Calculations on CaGaMgPt in No. 36 with r²SCAN yield an absorption cross section per unit volume of a small sphere in water from 400 to 700 nm of 24 μm²/μm³ and an absorption cross section per unit volume of a small sphere in water from 700 to 1350 nm of 5.1 μm²/μm³.

With r2SCAN+rVV10, we obtain for RhSe₆Ti₂ in No. 12 an ε1 at 633 nm of 11 and an ε″(633 nm) of 10.